Simulation summary

trigonal Be2CdZn3Te6 [P3m1], sheared by +3% between the [1-100] and [11-20] axes / optPBE-vdW / energy relative to the unstrained cell 1.882 meV/atom / shear stress 0.704 GPa
rhombohedral CaB2HfO6 [R-3c], -3.6% (0001) biaxial strain, out-of-plane dimension fixed / r²SCAN / energy relative to the unstrained cell 33.85 meV/atom / mean in-plane stress, positive in tension -14.43 GPa
triclinic MgBeSn2P2As2 [P1], +2% (001) biaxial strain / PET-OMat-S (machine-learned potential) / energy relative to the unstrained cell 5.097 meV/atom / mean in-plane stress, positive in tension 1.637 GPa
orthorhombic Al6PAs5 [C222], +1.5% (001) biaxial strain / GFN1-xTB (tight binding) / energy relative to the unstrained cell 2.361 meV/atom / mean in-plane stress, positive in tension 1.136 GPa
tetragonal IrIn6 [P4/mmm], -3% (001) biaxial strain / PET-OMAD-S (machine-learned potential) / energy relative to the unstrained cell 14.12 meV/atom / mean in-plane stress, positive in tension -3.169 GPa
trigonal ZrSiC2 [P3m1], +1.2% (0001) biaxial strain / AM05 / energy relative to the unstrained cell 2.225 meV/atom / mean in-plane stress, positive in tension 2.335 GPa
trigonal MgZn5S3Se3 [P3m1], -1.2% (0001) biaxial strain / MACE-MPA-0 (machine-learned potential) / energy relative to the unstrained cell 2.496 meV/atom / mean in-plane stress, positive in tension -1.503 GPa
rhombohedral InAl3P2As2 [R3m], +1% (0001) biaxial strain / SevenNet-0 (machine-learned potential) / energy relative to the unstrained cell 1.969 meV/atom / mean in-plane stress, positive in tension 1.326 GPa
Al3PAs2 [P3m1], +2% uniaxial strain along [1-100], other dimensions held / PET-OMAD-S (machine-learned potential) / energy relative to the unstrained cell 3.493 meV/atom / uniaxial stress, positive in tension 2.527 GPa
Ga6Se5S [P3m1], +0.8% uniaxial strain along [1-100] / rVV10 / energy relative to the unstrained cell 0.389 meV/atom / uniaxial stress, positive in tension 0.621 GPa
trigonal Be3Zn3S5Se [P3m1], +1% (0001) biaxial strain / r²SCAN / energy relative to the unstrained cell 1.863 meV/atom / mean in-plane stress, positive in tension 1.679 GPa
trigonal MgHg5Se4Te2 [P3m1], +1% (0001) biaxial strain / GGA-PBEsol / energy relative to the unstrained cell 1.464 meV/atom / mean in-plane stress, positive in tension 0.770 GPa
trigonal AlSiP [P3m1], -4.5% [0001] uniaxial strain, lateral dimensions fixed / r²SCAN / energy relative to the unstrained cell 25.84 meV/atom / uniaxial stress, positive in tension -9.131 GPa
monoclinic NiP2 [C2/c], -1.5% (010) biaxial strain / GGA-PBEsol / energy relative to the unstrained cell 5.770 meV/atom / mean in-plane stress, positive in tension -4.333 GPa
rhombohedral As2SSe2 [R-3m], +3% (0001) biaxial strain / LDA / energy relative to the unstrained cell 14.80 meV/atom / mean in-plane stress, positive in tension 3.676 GPa
Sn3Ge4C [P3m1], +2% uniaxial strain along [0001] / HSE / energy relative to the unstrained cell 4.462 meV/atom / uniaxial stress, positive in tension 2.898 GPa